Computed values

Within MS-B86bl, the (11-20) surface of Na3SmBr6 (R-3) (3.7 Å film) is found to have an electron affinity χ of 5.7 eV. Within GGA-PBEsol, a (010)-oriented surface of Sc3Ga2N5 (Immm) (thickness t = 8.9 Å) is found to have an electron affinity χ of 3.3 eV. A (11-20)-oriented surface of Sr2AsI (R-3m) (thickness t = 4.6 Å) was studied in PBEsol+D3, where its electron affinity χ equals 1.6 eV. A neutral Hf-on-Ti antisite defect in a sheet of Hf2TiSe6 (36 atoms per supercell) was studied in GGA-PBEsol, where its electron affinity χ equals 5.3 eV. The (11-20) surface of Cd4ZnSSe4 (R3m) (4.2 Å film) was studied in HISS, where its electron affinity χ equals 3.4 eV. A nanosheet of WTe2 (P-6m2) (1L) was studied in HISS, where its electron affinity χ equals 3.5 eV. Within HSE06, a (11-20)-oriented surface of HgZn4S3Te2 (R3m) (thickness t = 4.1 Å) is found to have an electron affinity χ of 3.2 eV. A (11-20)-oriented surface of InAlNSb (P3m1) (thickness t = 7.8 Å) was studied in TM, where its electron affinity χ equals 4.5 eV. Within LDA, a (11-20)-oriented surface of Li2HCl (R-3m) (thickness t = 11.6 Å) is found to have an electron affinity χ of 2.1 eV. A (010)-oriented surface of BaPdO3 (C2/m) (thickness t = 11.3 Å) was studied in r2SCAN+D3(BJ), where its electron affinity χ equals 3.8 eV. The (001) surface of orthorhombic CaTiO3 (Pnma) (8.0 Å film) was studied in HSEsol, where its electron affinity χ equals 3.5 eV. A (100)-oriented surface of Ag2CuSnSe4 (I-4) (thickness t = 11.7 Å) was studied in r2SCAN+D3(BJ), where its electron affinity χ equals 5.2 eV. Within PBEsol+D3, a nanosheet of BiSbSe2Te (R3m) (2 ML) (remark: doubtful) is found to have an electron affinity χ of 4.6 eV. A nanosheet of Mo2SSe2Te (Cm) (1L) was studied in mTASK (remark: doubtful), where its electron affinity χ equals 3.1 eV. Within r2SCAN+SOC, a (100)-oriented surface of Cu2CdSiS4 (I-42m) (thickness t = 10.8 Å) is found to have an electron affinity χ of 5.0 eV. A (100)-oriented surface of Ba2SnBi2 (Cmc21) (thickness t = 7.0 Å) was studied in HSE06 (remark: doubtful), where its electron affinity χ equals 2.7 eV. The (11-20) surface of InB3N4 (P3m1) (6.9 Å film) was studied in HSE06, where its electron affinity χ equals 4.1 eV. A (11-20)-oriented surface of Cd3ZnS3Te (P3m1) (thickness t = 6.2 Å) was studied in r²SCAN, where its electron affinity χ equals 3.7 eV. A nanosheet of Hf4SnS10 (C2/m) (2 ML) was studied in optB88-vdW, where its electron affinity χ equals 5.5 eV. Within optPBE-vdW, a (010)-oriented surface of PbSnS3 (Pnma) (thickness t = 7.8 Å) is found to have an electron affinity χ of 4.0 eV. Within HSE06, a (11-20)-oriented surface of NaSe (P63/mmc) (thickness t = 4.7 Å) is found to have an electron affinity χ of 2.4 eV. The (100) surface of CrSnO4 (I-4m2) (7.6 Å film) was studied in r²SCAN, where its electron affinity χ equals 5.3 eV. Within r²SCAN, a (100)-oriented surface of BaBiS2F (P4/nmm) (thickness t = 10.5 Å) is found to have an electron affinity χ of 4.4 eV. Within HSE06, a (110)-oriented surface of Ra2SrPtO6 (Fm-3m) (thickness t = 6.1 Å) (remark: doubtful) is found to have an electron affinity χ of 4.0 eV.